{"formula": "adsorbate-free Mo(110)", "case": "surface Mo atom (bonded to 10 Mo, and to O and C of the adsorbate; level with the adsorbate-free surface's top heavy atom; one of 3 alike) beside intact adsorbed Cr(CO)6, adsorbate coverage of 0.89 per nm²", "xc": "r²SCAN+rVV10", "shortest bond length Mo-Mo [Å]": 2.65, "longest bond length Mo-Mo [Å]": 3.21, "bond length Mo-O (to the adsorbate) [Å]": 2.13, "bond length Mo-C (to the adsorbate) [Å]": 2.21}